Calculated properties

[r²SCAN] amorphous InGaZnO4, O atom (bonded to 3 In and 1 Ga; 3.30 Å from the defect) at interstitial H (charge +1; as a hydroxyl; nearest metals In at 2.5 Å, In at 2.7 Å, Ga at 2.7 Å, Ga at 2.9 Å and In at 3.1 Å) (remark: not checked against measurements; a learned potential made the glass; without the cell's charged background, about 0.2 eV higher per unit of positive charge; with the core hole its sign may differ): initial-state O 1s binding-energy shift (relative to its element's mean in the defect-free film) = -0.02 eV, initial-state O 1s binding-energy shift (relative to the same atom without the defect) = 0.09 eV
[rev-vdW-DF2] SiICH2CHCH2(a) → CH2CHCH2(a) + SiI(a), NiSi(111), Ni/Si termination (remark: not checked against measurements; the surface itself rearranges): reaction energy (each species adsorbed separately) = -0.72 eV